DFT results

With PBE, we obtain for NaLiCa2H2Si2O8 (P1) (remark: doubtful: it includes the strain energy of another functional's geometry) a ΔE_mix vs. P21 NaCaHSiO4 and P21 LiCaHSiO4 of 1.931 meV/atom.